Calculated properties

formula	case	functional	remark	result
cerium-doped α-Ga₂O₃ (R-3c), 6.25% Ga-site substitution, 2.6×10²¹ cm⁻³	periodic array of neutral dopants, at the undoped r2SCAN lattice, no spin-orbit coupling	HSE06 on r²SCAN geometries	not checked against measurements	conduction-band shift ΔE_c relative to the undoped crystal, aligned at the host cores 0.263 eV; unfolded spectral weight of the conduction band minimum 87 %; Ce share of the CB edge 1.1 %; energy of the minority-spin conduction band edge relative to the majority-spin edge 0.001 eV
2H-phase WS₂ (P63/mmc) with 4.17% Ru-for-W substitution (dopant concentration 7.7×10²⁰ cm⁻³)	bulk layered crystal, periodic array of neutral dopants, at the undoped r2SCAN+rVV10 lattice, site symmetry mm2, no spin-orbit coupling	r²SCAN on r²SCAN+rVV10 geometries	not checked against measurements; another form is close in energy, and other methods may prefer it	conduction-band shift ΔE_c relative to the undoped crystal, aligned at the host cores 0.012 eV; unfolded spectral weight of the conduction band minimum 78 %; Ru share of the CB edge 2.9 %